Calculated properties

With r2SCAN, we obtain for SrAu$_4$ZnIn intermetallic (I-4m2) a N(E$_F$) of 0.35 per eV per atom.